Experiment gives bulk ZnSe (wurtzite, P63mc) a band gap of 2.8 eV (300 K, direct). With GGA-PBE, we obtain for the (11-20) face of 2H-ZnSe (8.1 Å thick layer) a calculated lowest direct bandgap of 2.078 eV.
Calculations on the (010) face of monoclinic SnGe<sub>2</sub>STe<sub>2</sub> (#8) (8.4 Å thick layer) with HSE06@PBE yield a calculated lowest direct bandgap of 1.391 eV.
With GGA-PBE, we obtain for the (11-20) face of rhombohedral InAl<sub>4</sub>P<sub>2</sub>As<sub>3</sub> (#160) (8.0 Å thick layer) a calculated lowest direct bandgap of 1.474 eV.
Calculations on the (11-20) face of trigonal Al<sub>2</sub>BAs<sub>3</sub> (#156) (7.7 Å thick layer) with PW91 yield a calculated lowest direct bandgap of 0.983 eV.